Calculated properties

r²SCAN run on Ca3Ag2Zn7 (space group C2/m), neutral Ca-on-Ag antisite, 36-atom cell finished: electronic DOS in a window of about ±0.4 eV centered on the Fermi energy = 0.427 states/eV per atom
rev-vdW-DF2 run on ZrS3 (space group P21/m), I substituting for S (site 2 of 3), 1 in 24 finished: calculated electronic gap between occupied and empty levels = 0.000 eV
r²SCAN+SOC run on Cs2Rh2Se3S (space group Cm) (remark: doubtful: it includes the strain energy of another functional's geometry) finished: energy relative to the composition-weighted average of CsRhSe2 and CsRhS2 in their R-3m forms = 6.790 meV per atom
BLYP run on Sc4RhCu2Ga (10-10) surface (space group R-3m), film thickness 6.6 Å finished: electron work function = 2.65 eV
r²SCAN run on TiAu4Zn3 (space group P4/mmm), neutral vacancy on the Ti sublattice (V_Ti), 32-site supercell finished: mean radial shift ⟨Δr⟩ of the defect's first neighbours (negative if inward) = -0.069 Å, maximum host-atom displacement Δr_max = 0.072 Å
PBEsol run on MnSb2 (manganese diantimonide) (space group Pa-3), (111) face, film thickness 3.7 Å finished: magnetic moment per atom = 1.02 μB/atom
MACE-MPA-0 (machine-learned potential) run on W2CoPt (space group I4/mmm) finished: elastic constant C44 = 173.0 GPa, polycrystalline Poisson's ratio ν (Hill average) = 0.313
r²SCAN run on HfZr7Au8In4 (space group Amm2) finished: polycrystalline transverse sound velocity = 2.270 km s⁻¹, elastic-constant Debye temperature TD = 277.2 K